compound & symmetry & method & Fermi-level density of states [states/eV per atom] & mean Fermi speed [10⁵ m/s] \\
\hline
TaGe & F$\bar{4}$3m & r²SCAN & 0.681 & 4.407 \\